First-principles data

- Ca2AlF8, (100) film, about 13 Å thick (on the ordered crystal's own axes), with Sr for the outermost Ca: SG4 work function 6.56 eV